| crystal | symmetry | case | theory | remark | result |
|---|---|---|---|---|---|
| hydroxylated m-ZrO2(-111) with 4.5 bridging OH/nm² | - | reaction O-H* + HfCl4 → O-HfCl3* + HCl at a full inhibitor layer of bis(dimethylamino)dimethylsilane (bound by SiMe2(NMe2)2 + H* → SiC4H12N* + C2H7N; 2.3 per nm²), less one molecule per cell,, at a gas pressure of 10 Pa, in a 1.33 nm² simulation cell | transition-state theory on optB88-vdW//r²SCAN+rVV10 | not checked against measurements; with estimated vibrations | Arrhenius Ea of the reaction from the adsorbed state at 250 °C 1.03 eV; log10 of the forward rate constant from the adsorbed state (s⁻¹) at 250 °C 3.2; log10 kr (reverse reaction, kr in s⁻¹) at 250 °C 7.7; Ea,des of the gaseous product at 250 °C (Arrhenius) 0.32 eV; log10 k_des (k_des in s⁻¹) for the gaseous product at 250 °C 12.2; log10 γ (γ = reaction probability per collision) at 250 °C 0.0 |
| low-density non-crystalline SiO2 | - | one triplet O2 molecule, single-cell bottleneck, ring: 8 Si + 8 O, centre to nearest atom of unperturbed glass: 2.37 Å, shortest contact: O–O 2.59 Å | rev-vdW-DF2 on r²SCAN+rVV10 geometries | not checked against measurements; the glass is a bond-switching model; the search can miss sites where the gas takes an electron or reacts | permeation activation energy EP (maximum along the most favorable pathway through the glass, measured from the free gas) 0.41 eV; activation energy for diffusion, from the most stable site to the top of the easiest path through the glass 0.62 eV |
| gaseous CdCl⁺ | - | singlet, cation of: cadmium monochloride | ωB97X-D3(BJ) | - | zero-point energy EZP 0.025 eV; harmonic wavenumber (ωe) 410 cm⁻¹ |
| gaseous HfMe2⁻ | - | anion of: dimethylhafnium | ωB97M-V//ωB97X-D3(BJ) | - | ground-state multiplicity 2 |
| Al in place of one Ni atom 1.4 Å below the Al-terminated NiAl(100) surface | - | - | RPBE on rescaled rev-vdW-DF2 geometries | the same calculation in rev-vdW-DF2 missed its lab check on pure metals; the clean slab may be magnetic | formation energy of substitutional Al on the Ni site, referenced to solid Al and ferromagnetic solid Ni 1.53 eV |
| gaseous CH2CHNH | - | - | ωB97M-V//ωB97X-D3(BJ) | not checked against measurements | AIE (cation rearranges) 8.10 eV |
| MeCpH adsorbed on Ru(0001) | - | MeCpH: 1-methylcyclopentadiene | detailed balance with unit sticking on optB88-vdW//rev-vdW-DF2 | the same calculation in rev-vdW-DF2 missed its lab check on binding energies | log10 of the desorption rate constant in s⁻¹ at 200 °C -5.4; log10 of the desorption rate constant in s⁻¹ at 300 °C -1.2; log10 of the desorption rate constant in s⁻¹ at 400 °C 1.7 |
| Pt adatom on a pseudomorphic monolayer of Ag on Pt(111) | - | - | GGA-PBEsol | the same calculation in r2SCAN+rVV10 missed its lab check on metal adatoms; the added element's arrangement is assumed | adatom binding energy relative to the free atom (negative = bound) -4.250 eV |
| low-density amorphous InGaZnO4 (5.53 g/cm³) | - | O atom (bonded to 1 In, 1 Ga and 1 Zn at 1.82 to 2.09 Å), non-defective cell, melt-quench realization 5 | r²SCAN | such values missed their lab check; a learned potential made the glass | nuclear quadrupole coupling constant C_Q of ¹⁷O 4.17 MHz; quadrupole asymmetry parameter η 0.80 |
| SiO2 on Si0.75Ge0.25(001) strained to the silicon lattice | - | Si dangling bond (backed by two Si and one Ge, a centre of the Pb family) near the interface, 0.9 Å into the Si0.75Ge0.25 from interface 1, total charge 0, reaction: Si-H + HF → Si-F + H2 | r²SCAN + transition-state theory with a kT/h prefactor | one path at one site in one model; not checked against measurements | base-10 logarithm of the zero-point-corrected forward rate in s⁻¹ at 125 °C -4.7; base-10 logarithm of the zero-point-corrected forward rate in s⁻¹ at 400 °C 2.7 |
| the bcc Mo(110) / 7.1 N atoms per nm² / bcc W(110) junction | - | listed from the bottom up, strained by up to 0.3%, close-packed rows parallel | r²SCAN | this method missed its lab check; an idealized interface | lowest work of separation over all cuts 4.20 J m⁻² |
| a-In–Ga–Zn–O with cation ratio In:Ga:Zn = 3:1:2 | - | O atom (bonded to 2 In and 2 Zn at 1.99 to 2.15 Å), non-defective cell, melt-quench realization 1 | r²SCAN | such values missed their lab check; a learned potential made the glass | nuclear quadrupole coupling constant C_Q of ¹⁷O 1.71 MHz; quadrupole asymmetry parameter η 0.67 |
| single Sb atom on freestanding 1T-PtSe2 monolayer with two Se vacancies at nearest sites on opposite faces | - | - | rev-vdW-DF2 on r²SCAN+rVV10 geometries | the same calculation in r2SCAN+rVV10 missed its lab check; may not be converged | binding energy at the most stable site, relative to the free atom (positive = bound) 4.13 eV; energy at the penetration transition state, referenced to the free atom -2.51 eV; ΔE_min (ref. adatom on pristine sheet) -2.88 eV; energy difference between the penetration transition state and an adatom on the pristine sheet, positive if the transition state is higher -1.25 eV |
| 4H-carborundum | P63mc, hexagonal | fluorine-for-carbon substitution, site 2b, first coordination shell 4 × Si, average site–Si distance 1.88 Å | G₀W₀@r²SCAN + r²SCAN relaxation energies | a charge may not be stable; the host's gap may be too narrow; not converged with the cell's size; not checked against measurements | ε(+1/+2) − Ev 1.30 eV; ε(-1/0) − Ev 3.13 eV |
| gas-phase dissociation P(OEt)⁻ → P⁻ + OEt | - | - | ωB97M-V//ωB97X-D3(BJ) | not checked against measurements; a structure keeps a stray imaginary mode | ΔE_diss(0 K) 3.22 eV |
| silicon-rich hydrogenated amorphous silicon nitride (SiN:H) with 13% H (modelled as Si52N56H16) | - | reaction Si-Si + H2O → Si-OH + H-Si of one molecule with one Si-Si bond, at one 2.5 Å bond picked as typical, with the attacked Si bonded to 3 N and 1 Si, and the leaving Si to 3 N and 1 Si at angles of 81°, 109° and 133° to the bond | r²SCAN+rVV10 | this method missed its lab check on reaction energies; the glass is a bond-switching model; the attacked bond doesn't fully break | energy change on reaction, starting from the free gas and the gas-free glass (negative when favoured) -0.46 eV |
| Ru2Al3 | I4/mmm | interstitial Cl, most stable site, Cl next to 2 Al and 4 Ru, Cl taken from Cl2 gas | PBEsol on rescaled r²SCAN geometries | not checked against measurements | solution energy without ZPE correction 3.85 eV; solution energy including r2SCAN zero-point energy 3.90 eV |
| Si(100)-2×1 passivated with one OH/H pair per dimer, OH aligned along one side of the row, after OH-to-Cl exchange at 3.4 nm⁻² | - | recoil ejection of Cl from the surface, outermost Cl coordinated to 1 Si of the surface, kicked straight out along the normal, lateral cell area 1.18 nm², 0 K | r²SCAN | Bader's method divides the host's own bonds unreliably | average net atomic charge (Bader) per Si atom bonded to it before the recoil is applied 0.63 e |
| surface reaction N(CH3)3_ads → CH3N(CH2)CH3_ads + H_ads on RhAl(110), Al/Rh termination | - | - | optB88-vdW//rev-vdW-DF2 | not checked against measurements | surface reaction energy ΔE, each adsorbate in its own cell 0.11 eV |
| the gas-phase reaction WOCl4 → WCl4 + O | - | - | PBE0-D3(BJ) | not checked against measurements | enthalpy of reaction at 298 K 569.1 kJ mol⁻¹; ΔrS(298 K, 1 bar) 157 J/(mol K) |
| unsupported AlN(100) film (NaCl structure, Fm-3m, 9 cation layers) | - | clean surface | r²SCAN+rVV10 | not checked against measurements | vertical distance from cation layer 1 to cation layer 2, counted from the surface and averaged over the upper and lower faces 1.981 Å; vertical distance from cation layer 2 to cation layer 3, counted from the surface and averaged over the upper and lower faces 2.024 Å; vertical distance from cation layer 3 to cation layer 4, counted from the surface and averaged over the upper and lower faces 2.015 Å; vertical distance from cation layer 4 to cation layer 5, counted from the surface and averaged over the upper and lower faces 2.016 Å |
| zb-GaN:Zn,Ta with Zn on 4.17% and Ta on 2.08% of cation sites | - | stress-free, Ga45Zn2TaN48 SQS supercell, one configuration | r²SCAN+rVV10 | - | average Bader charge per Ga atom 1.65 e; average Bader charge per Ta atom 2.50 e; average Bader charge per Zn atom 1.11 e; average Bader charge per N atom -1.65 e |
| the midpoint of the slip by 1/3[1-100] on (0001) in a random hcp Ru0.917Al0.083 alloy | - | without segregation | r²SCAN | not checked against measurements; this method probably overstates the magnetism | generalized stacking-fault energy γ_GSF 802 mJ/m² |
| Al3Li | Pm-3m | 0.2 at.% excess Al | PBEsol + dilute-defect thermodynamics | the same calculation in r2SCAN missed its lab check on diffusion in compounds; a lower path may exist | sum of effective vacancy formation energy and migration energy for diffusion via Li vacancies at 300 °C 1.80 eV |